At the HSE06 (relaxed in HSE06) level, O vacancy in amorphous In–Zn–O with a cation ratio In:Zn of 2:1 (N = 168 atoms, sample 2) (remark: a learned potential made the glass; not checked against measurements) shows a long-range diffusion barrier relative to the most stable site, q = +2 of 1.11 eV.
According to HISS, O vacancy in amorphous In–Zn–O with a cation ratio In:Zn of 1:2 (N = 156 atoms, sample 6) (remark: a learned potential made the glass; not checked against measurements; the highest saddle's energy is only estimated) has a long-range diffusion barrier relative to the most stable site, q = +2 of 1.64 eV.
At the HSE06 level, hydrogen interstitial defect in amorphous In-Ga-Zn oxide of metal composition In:Ga:Zn = 2:1:3 (N = 162 atoms, sample 3) (remark: a learned potential made the glass; the activation energy is too high, to judge by measurements) shows a long-range diffusion barrier relative to the most stable site, q = +1 of 1.30 eV.
At the DD-PBE0 level, hydrogen interstitial defect in amorphous In-Ga-Zn oxide of metal composition In:Ga:Zn = 1:3:6 (N = 154 atoms, sample 2) (remark: a learned potential made the glass; the activation energy is too high, to judge by measurements) shows a long-range diffusion barrier relative to the most stable site, q = +1 of 1.30 eV.
At the HSE06 (relaxed in HSE06) level, oxygen vacancy (V_O) in amorphous indium gallium zinc oxide with In:Ga:Zn = 10:1:1 (N = 177 atoms, sample 4) (remark: a learned potential made the glass; not checked against measurements; the highest saddle's energy is only estimated; a lower path may be missing) shows a long-range diffusion barrier relative to the most stable site, q = +2 of 1.29 eV.
According to HSE06, H_i in a-Ga-Zn-O (Ga:Zn = 1:2) (N = 156 atoms, sample 4) (remark: a learned potential made the glass; the activation energy is too high, to judge by measurements) has a long-range diffusion barrier relative to the most stable site, q = +1 of 1.44 eV.
According to HISS, O vacancy in amorphous Ga–Zn–O with a cation ratio Ga:Zn of 2:1 (N = 168 atoms, sample 5) (remark: a learned potential made the glass; not checked against measurements; a lower path may be missing) has a long-range diffusion barrier relative to the most stable site, q = +2 of 1.79 eV.
At the HISS level, an O vacancy in amorphous In-Ga-Zn oxide (In:Ga:Zn = 3:1:2) (mean over samples) (remark: a learned potential made the glass; not checked against measurements) shows a long-range diffusion barrier relative to the most stable site, q = +2 of 1.64 eV.